Mg2SiO4 in P-3m1, Mn substituting for Si, 1 in 6 by PBEsol => net spin moment of the cell 3 μB, largest spin moment on one atom 2.296 μB
(110)-oriented RuPd5GeSi2 surface in Amm2, slab thickness = 6.9 Å by PBEsol => surface energy 1.8 J/m2
Ca3Mg2Al in P4/mmm by PBEsol => energy of formation -0.1 eV/atom
SnS in Cmc2_1, 2D slab, 1-layer-thick film by r²SCAN (remark: doubtful: it includes the strain energy of another functional's geometry) => energy of formation -0.4 eV/atom
Zr6ZnSb2 in P31m, neutral zirconium vacancy (11-fold site), relative to the pure elements, supercell of 27 atoms by PET-MAD-S 1.6 (machine-learned potential) => defect formation energy 2.9 eV
(101)-oriented cristobalite SiO2 surface in P4_12_12, slab thickness = 4.1 Å by r2SCAN+D4 => ionization energy 8.7 eV; vs observed: SiO2 (amorphous): ionisation energy = 9.4 eV
Ba2H3I in P-3m1 by optB88-vdW => computed widest gap near the Fermi level 2.561 eV, computed gap between filled and empty levels 2.561 eV
PtNi2 in Cmcm by LDA => density of states within about 0.2 eV of the Fermi level 1.673 states/eV per atom, spin polarisation near the Fermi level -53.95 %, largest spin moment on one atom 0.679 μB
La6AgIn5, (010) film, about 8 Å thick ({110} on the underlying cubic axes), with Sn for the outermost In by HSE06 => density of states within about 0.2 eV of the Fermi level 0.638 states/eV per atom
Hf2Ti3Rh in R-3m, cobalt at the rhodium position, substitution level 1/4 by r²SCAN => lattice constant a 5.544 Å, lattice constant c 12.02 Å, mean distance from the doped site to its 6 nearest neighbours 2.471 Å, change in volume per atom -1.023 %
BaTiO3 in C222_1, hafnium at the barium position (site 1 of 2), substitution level 1/6 by PBEsol => lattice constant a 5.739 Å, lattice constant b 9.745 Å, lattice constant c 13.79 Å, change in volume per atom -1.448 %
(100)-oriented trirutile-type NiSb2O6 surface, slab thickness = 7.0 Å by PBEsol => surface energy 1.3 J/m2
CdSnAsSb in Cc, (010) surface, 9.0 Å film by PBEsol => surface energy 0.5 J/m2
RhCo3 in P6_3/mmc by r²SCAN => energy of formation 0.0 eV/atom
YTe2 in C2/m by optPBE-vdW => density of states within about 0.4 eV of the Fermi level 0.405 states/eV per atom
NaRhS2 in P-3m1 by HSE06 => computed smallest direct gap 2.295 eV, hole mass (harmonic mean over directions) 1.496 m_e